DFT results

Formula, Symmetry, Method, Volume [Å³ per atom]
In3Sc5N8, P3m1, GGA-PBEsol, 13.8